First-principles data

* an N dangling bond (backed by three Ga) with added F near the interface of Si3N4 on the polar faces of GaN, 1.1 Å into the GaN from interface 2, the N face, (000-1), of GaN against Si3N4: hybrid DFT (HSE06) (remark: one site in one model; the site was built around H, so may be tight; a lower structure may be missing; a nearby site is lower; a lower state of another sort isn't counted; not checked against measurements) F passivation (binding) energy vs. interstitial F at 4.9 Å depth in GaN, EF − E_VBM = 0 in GaN, positive if bound 1.70 eV